DFT results

[r²SCAN] BiCu3S4 (#121): enthalpy of formation = -0.31 eV atom⁻¹